Simulation summary

Task: estimate the HSE06 result for a (100)-oriented Au₄Ag₃In₂ surface (space group C2/m) (thickness t = 8.8 Å) (remark: doubtful: it includes the strain energy of another functional's geometry).
Answer: surface formation energy 0.85 J/m²

Task: estimate the HSE06 result for the (100) surface of Ta4Nb5 (space group I4/mmm) (4.9 Å film) (remark: doubtful: it includes the strain energy of another functional's geometry).
Answer: surface formation energy 2.48 J/m²

Q: What does LDA give for a (100)-oriented TiNbSi₄ surface (space group C2/m) (thickness t = 20.4 Å) (remark: doubtful: it includes the strain energy of another functional's geometry)?
A: The surface formation energy is 1.80 J/m².

Q: What does PBEsol give for a (110)-oriented MnCoCdSi surface (space group P4mm) (thickness t = 3.9 Å)?
A: The surface formation energy is 1.75 J/m².

Q: What does PET-MAD-S 1.6 (machine-learned potential) give for a (010)-oriented Au₃GaSn surface (space group P2₁/m) (thickness t = 8.4 Å)?
A: The surface formation energy is 0.76 J/m².

Q: What does r2SCAN give for a (110)-oriented SnGeO₄ surface (space group I4₁md) (thickness t = 9.2 Å)?
A: The surface formation energy is 1.18 J/m².

Task: estimate the PET-OMat-S (machine-learned potential) result for the (001) surface of HfTiN2 (space group I41/amd) (6.5 Å film).
Answer: surface formation energy 1.12 J/m²

Q: What does r2SCAN give for a (101)-oriented RbCaCl₃ surface (space group P4/mbm) (thickness t = 6.5 Å)?
A: The surface formation energy is 0.27 J/m².

Task: estimate the PBEsol result for a (010)-oriented Rb₂ZnAsH surface (space group P2₁/m) (thickness t = 8.4 Å).
Answer: surface formation energy 0.44 J/m²

Q: What does r²SCAN+SOC give for a (10-10)-oriented Zr₂MoB₆ surface (space group P6/mmm) (thickness t = 4.6 Å) (remark: doubtful: it includes the strain energy of another functional's geometry)?
A: The surface formation energy is 2.79 J/m².

Q: What does HSE06 give for the (101) surface of V8Au (space group I4/mmm) (8.7 Å film) (remark: doubtful: it includes the strain energy of another functional's geometry)?
A: The surface formation energy is 2.63 J/m².

Task: estimate the PBEsol result for a (100)-oriented LaMnFeSi₂ surface (space group I-4m2) (thickness t = 4.0 Å).
Answer: surface formation energy 1.89 J/m²

Task: estimate the LDA result for a (001)-oriented FeSb₂ surface (space group Pnnm) (thickness t = 6.2 Å) (remark: doubtful).
Answer: surface formation energy 1.36 J/m²

Q: What does MACE-MPA-0 (machine-learned potential) give for a (11-20)-oriented CeAgGe surface (space group P6₃mc) (thickness t = 6.7 Å)?
A: The surface formation energy is 1.01 J/m².

Task: estimate the HSE06 result for the (001) surface of Mg5In6Al (space group Immm) (13.6 Å film) (remark: doubtful: it includes the strain energy of another functional's geometry).
Answer: surface formation energy 0.60 J/m²

Task: estimate the HSE06 result for the (110) surface of Mn2NiAl3 (space group P4/mmm) (7.8 Å film) (remark: doubtful: it includes the strain energy of another functional's geometry).
Answer: surface formation energy 1.35 J/m²

Q: What does rev-vdW-DF2 give for the (101) surface of Ti2TaSi2 (space group P4/mbm) (9.0 Å film) (remark: doubtful: it includes the strain energy of another functional's geometry)?
A: The surface formation energy is 2.76 J/m².

Task: estimate the r2SCAN result for a (001)-oriented B1 CdO surface (thickness t = 21.2 Å).
Answer: surface formation energy 0.76 J/m²
In experiments on CdO (Fm-3m), the mean surface energy is 0.5 J/m² (rough surface enthalpy from heat of dissolution of powder, heat of solution calorimetry).

Task: estimate the MACE-MPA-0 (machine-learned potential) result for a (100)-oriented GdCu₂Si₂ surface (space group I4/mmm) (thickness t = 5.9 Å).
Answer: surface formation energy 1.48 J/m²

Q: What does HSE06 give for the (11-20) surface of LaGa2Ge2 (space group P-3m1) (8.8 Å film) (remark: doubtful: it includes the strain energy of another functional's geometry)?
A: The surface formation energy is 0.82 J/m².

Q: What does PBEsol give for a (001)-oriented Sr₃ZnIn surface (space group Cmcm) (thickness t = 11.3 Å)?
A: The surface formation energy is 0.54 J/m².

Task: estimate the r²SCAN-L result for a (100)-oriented BaBF₅ surface (space group Pmn2₁) (thickness t = 12.4 Å) (remark: doubtful: it includes the strain energy of another functional's geometry).
Answer: surface formation energy 0.42 J/m²

Task: estimate the BEEF-vdW result for a (101)-oriented Ir₅InGa₄ surface (space group P4/mmm) (thickness t = 11.8 Å) (remark: doubtful: it includes the strain energy of another functional's geometry).
Answer: surface formation energy 1.96 J/m²

Q: What does PBEsol give for a (001)-oriented ScPdSi surface (space group Pnma) (thickness t = 7.5 Å)?
A: The surface formation energy is 1.97 J/m².

Q: What does r2SCAN give for a (010)-oriented Cr₄N surface (space group Fdd2) (thickness t = 9.2 Å)?
A: The surface formation energy is 2.94 J/m².

Q: What does SevenNet-l3i5 (machine-learned potential) give for a (100)-oriented Y₅SbBi₄ surface (space group Immm) (thickness t = 8.8 Å)?
A: The surface formation energy is 0.86 J/m².

Task: estimate the LDA result for a (010)-oriented Mg₆S₅Se surface (space group C2/m) (thickness t = 16.6 Å) (remark: doubtful: it includes the strain energy of another functional's geometry).
Answer: surface formation energy 1.29 J/m²

Task: estimate the r²SCAN+rVV10 result for a (11-20)-oriented Ti₄C₂GeSn surface (space group P-6m2) (thickness t = 4.7 Å).
Answer: surface formation energy 2.48 J/m²

Q: What does r2SCAN give for a (010)-oriented TcP₃ surface (space group Pnma) (thickness t = 6.1 Å)?
A: The surface formation energy is 1.59 J/m².

Task: estimate the HSE06 result for the (100) surface of Nb3N (space group Pnma) (8.2 Å film) (remark: doubtful: it includes the strain energy of another functional's geometry).
Answer: surface formation energy 2.51 J/m²

Q: What does PBEsol give for a (110)-oriented Mg₃HfNi₄ surface (space group P4/mmm) (thickness t = 6.5 Å)?
A: The surface formation energy is 1.51 J/m².

Task: estimate the HSE06 result for a (11-20)-oriented AuCrTe₂ surface (space group R-3m) (thickness t = 5.9 Å) (remark: doubtful: it includes the strain energy of another functional's geometry).
Answer: surface formation energy 0.49 J/m²